Calculated properties

## one Co atom on free-standing pristine monolayer h-BN, at 2% biaxial tension
r²SCAN+rVV10 results
remark: not checked against measurements; assumes that the spin changes freely
trans-sheet penetration energy barrier measured from the as-landed position: 5.15 eV

## lone sodium atom on a free-standing one-layer 1T-HfS₂ membrane with two S vacancies, one in each face and as near each other as possible
RPBE on r²SCAN+rVV10 geometries results
remark: not checked against measurements
trans-sheet penetration energy barrier measured from the as-landed position: 2.31 eV
penetration barrier through the sheet from the most stable site: 2.35 eV

## one Fe atom on free-standing monolayer 1H-MoS2 with two neighbouring empty S columns
r²SCAN+rVV10 results
remark: not checked against measurements; assumes that the spin changes freely; leaving the opening costs more
trans-sheet penetration energy barrier measured from the as-landed position: 1.82 eV

## one antimony atom on an unsupported InSe monolayer with one selenium vacancy on the upper side
RPBE on r²SCAN+rVV10 geometries results
remark: not checked against measurements; may not be converged
penetration barrier from above, relative to the landing site: 2.34 eV
activation energy for passing through the sheet from below, starting from the landing site: 0.52 eV